First-principles data

Within r²SCAN+rVV10, MgF2(101) on top of Ru(0001) (remark: an idealized interface; this method failed its lab check) is found to have a clamped-ion interfacial 1/C of -0.3 m²/F and an interface contribution to EOT (frozen ions) of -0.1 Å.
substitutional Mo on the Ni site at the NiSi2(111)/Si(111) interface, type B orientation (2D concentration of 0.49×10¹⁴ atoms per cm²) was studied in r²SCAN (remark: another sort of site lies lower; a nearly equal site gives another shift; an idealized interface; this method failed its lab check), where its impurity segregation energy (interface minus bulk NiSi2) equals 0.73 eV and its change in n-type Schottky barrier height (doped − undoped) equals -0.14 eV.